trinickel silicide (Ni₃Si) (Pm3̄m, No. 221), He bound to the Si vacancy, 12 Ni neighboring He, counting the cost of forming the Si vacancy, chemical potentials from gas-phase He and elemental Si
functional: r²SCAN
remark: not checked against measurements
energy of solution ΔE_sol (ZPE not included): 5.32 eV
solution energy E_sol including zero-point energy: 5.39 eV

Ti₂AlN (P6₃/mmc, No. 194), Ge substitutional on N
functional: optB86b-vdW on r²SCAN geometries
remark: not checked against measurements
defect formation energy of dissolved Ge, chemical potentials set by bulk Ge and N₂: 6.31 eV

Ti2AlC (P63/mmc), Cl trapped at a vacancy of Al, Cl next to 6 Ti and 6 Al, including the vacancy's formation, Cl taken from Cl2 gas, removed Al referred to the pure element
functional: r²SCAN+rVV10 on rescaled r²SCAN geometries
remark: not checked against measurements
energy of solution ΔE_sol (ZPE not included): -0.02 eV
E_sol incl. r2SCAN ZPE: -0.01 eV

rhodium aluminide (RhAl) (Pm3̄m, No. 221), Li substitutional on Al
functional: RPBE on r²SCAN geometries
remark: not checked against measurements; may not be converged with the cell's size
dissolution energy of Li with elemental bulk Li and Al as reference states: 0.41 eV

interstitial Au atom in amorphous hydrogenated silicon carbonitride, a-SiCN:H, containing 39 at.% H, charge state 0, ground-state site in each structural model, averaged over models
functional: HSE06 on r²SCAN geometries
remark: not checked against measurements; the glass is a bond-switching model; charge or spin leaves the guest in some cells
solution energy referenced to the isolated Au atom: -0.96 eV

niobium (Nb) (Im3̄m, No. 229), substitutional Sc
functional: r²SCAN
remark: not checked against measurements
E_sol(Sc) vs. bulk Sc: 0.60 eV

In interstitial in a-Zn₂SiO₄, charge q = +3, EF − E_VBM = Eg/2, mean of the per-cell minimum-energy sites
functional: r²SCAN+rVV10 on r²SCAN geometries
remark: not checked against measurements; a learned potential made the glass
solution energy with bulk indium as the reference state: -1.25 eV
solution energy referenced to the isolated In atom: -3.90 eV

Mo2N (I41/amd), interstitial Cr
functional: RPBE on r²SCAN geometries
remark: not checked against measurements; the host's order may not be its lowest; the perfect host can distort, which makes this less sure
E_sol(Cr) vs. bulk Cr: 4.35 eV

tantalum nitride (TaN) (P6̄2m, No. 189), B bound to the N vacancy, 5-fold Ta-coordinated B, relative to the defect-free host, chemical potentials of α-rhombohedral B and pure N
functional: r²SCAN
remark: not checked against measurements
energy of solution ΔE_sol (ZPE not included): 2.38 eV

amorphous phase of LaAlO₃, one He atom, at one cell's lowest site, centred 2.56 Å from the nearest atom of the undisturbed glass, closest contacts He to O 2.62 Å and He to O 2.63 Å
functional: rev-vdW-DF2 on r²SCAN+rVV10 geometries
remark: not checked against measurements; a learned potential made the glass
solution energy E_sol (gas-phase reference, negative = bound): 0.15 eV

zirconium nitride (ZrN) (Fm3̄m, No. 225), S bound to the N vacancy, N vacancy creation plus S insertion beside 6 Zr, chemical potentials set by S₂ gas and pure nitrogen
functional: PBEsol on rescaled r²SCAN geometries
remark: not checked against measurements
energy of solution ΔE_sol (ZPE not included): 1.79 eV
E_sol incl. r2SCAN ZPE: 1.85 eV

amorphous phase of HfAl₂O₅, one triplet O2 molecule, lowest-energy site in one cell, centered 1.35 Å from the nearest atom of the pristine glass, shortest contact O–Al 2.11 Å
functional: rev-vdW-DF2 on r²SCAN+rVV10 geometries
remark: not checked against measurements; a learned potential made the glass; bonds of the glass change; the search can miss sites where the gas takes an electron or reacts
solution energy E_sol (gas-phase reference, negative = bound): 1.43 eV

NbSi2 (P6222), Pt on Nb's site, rich limits set by the pure elements or spontaneous vacancies, ignoring other compounds
functional: r²SCAN
remark: not checked against measurements
Pt impurity formation energy in the Nb-rich limit, referenced to bulk Pt: 1.91 eV
Pt impurity formation energy in the Si-rich limit, referenced to bulk Pt: 0.31 eV

TiAlN₂ (I4₁/amd, No. 141), He bound to the Ti vacancy, He next to 6 N, one Al atom moved from its own site to a site of Ti, including the vacancy's formation, He taken from He gas, removed Ti referred to the pure element
functional: r²SCAN
remark: not checked against measurements
energy of solution ΔE_sol (ZPE not included): 3.40 eV
solution energy E_sol including zero-point energy: 3.51 eV

HfC (Fm-3m), Al on Hf's site, rich limits set by the pure elements or spontaneous vacancies, ignoring other compounds
functional: RPBE on r²SCAN geometries
remark: not checked against measurements
Al impurity formation energy in the Hf-rich limit, referenced to bulk Al: 3.03 eV
Al impurity formation energy in the C-rich limit, referenced to bulk Al: 1.91 eV

niobium trialuminide (NbAl₃) (I4/mmm, No. 139), Na substitutional on Al, lowest-energy inequivalent site
functional: optB86b-vdW on r²SCAN geometries
remark: not checked against measurements
dissolution energy of Na with elemental bulk Na and Al as reference states: 2.44 eV

La interstitial in a-Si₄O₅N₂, charge q = +1, EF − E_VBM = Eg/2, mean of the per-cell minimum-energy sites
functional: DD-PBE0 on r²SCAN geometries
remark: not checked against measurements; a learned potential made the glass
solution energy referenced to the isolated La atom: -6.78 eV

interstitial Ag atom in hydrogenated amorphous carbon (a-C:H) containing 36 at.% H, charge state 0, ground-state site in each structural model, averaged over models
functional: DD-PBE0 on r²SCAN geometries
remark: not checked against measurements; the glass is a bond-switching model; charge or spin leaves the guest in some cells; an electronic state is unsure
solution energy referenced to the isolated Ag atom: -0.07 eV

tungsten disilicide (WSi₂) (I4/mmm, No. 139), Cl bound to the Si vacancy, Cl with 5 W and 5 Si neighbors, incl. vacancy formation, μ_Cl from HCl with H₂ released, μ_Si from pure Si
functional: RPBE on rescaled r²SCAN geometries
remark: not checked against measurements; vacancy energies converge slowly with the cell's size in this crystal
energy of solution ΔE_sol (ZPE not included): 5.04 eV
E_sol incl. r2SCAN ZPE: 5.04 eV

titanium nitride (TiN) (Fm3̄m, No. 225), Rh substitutional on Ti
functional: optB86b-vdW on r²SCAN geometries
remark: not checked against measurements
dissolution energy of Rh with elemental bulk Rh and Ti as reference states: 5.96 eV

amorphous Ta3N5, one triplet O2 molecule, at one cell's lowest site, centred 1.89 Å from the nearest atom of the undisturbed glass, closest contact O to N 2.27 Å
functional: rev-vdW-DF2 on r²SCAN+rVV10 geometries
remark: not checked against measurements; a learned potential made the glass; bonds of the glass change; the search can miss sites where the gas takes an electron or reacts; for the intact gas, which may also react with the glass; the gas is partly an ion, which semilocal DFT favours; some of the gas's spin passes to the glass
solution energy E_sol (gas-phase reference, negative = bound): 0.52 eV

molybdenum phosphide (MoP) (P6̄m2, No. 187), La substitutional on Mo, chemical-potential range limited by precipitation of the pure elements or by vacancies forming spontaneously, without other compounds as competing phases
functional: optB86b-vdW on r²SCAN geometries
remark: not checked against measurements
La impurity formation energy in the Mo-rich limit, referenced to bulk La: 2.55 eV
La impurity formation energy in the P-rich limit, referenced to bulk La: 1.18 eV

Ag interstitial in a-W₆₄B₂₀N₁₆, largest interstitial voids as initial sites, relaxed, arithmetic mean over sites
functional: r²SCAN
remark: not checked against measurements; a learned potential made the glass; the glass settled further at some sites
solution energy with bulk silver as the reference state: 2.05 eV

cobalt (Co) (Fm3̄m, No. 225), vacancy-trapped sulfur, ferromagnetic, S coordinated by 12 Co, including the vacancy formation energy, referenced to H₂S with H₂ released
functional: PBEsol on rescaled RPBE geometries
remark: not checked against measurements; it has a very soft mode at the vacancy, so its vibrations are rough
heat of solution with the ZPE correction calculated in RPBE: 0.24 eV